Q: What does DFT-PBEsol give for WRu3 (Pmm2, #25)?
A: The phonon-limited resistivity at 300 K is 16 μΩ cm.